Calculated properties

Within AM05, MnIn2AlO6 (R3) is found to have a magnetic moment of 0.4 Bohr magnetons per atom.